Simulation summary

| compound | space group | theory | enthalpy of formation [eV per atom] |
|---|---|---|---|
| PtBa₃O₄ | I4/mmm | optB88-vdW | -2.48 |